Computed values

monoclinic GaAgRbF6 in #5; DFT (PBEsol); volume 17.7 Å³/atom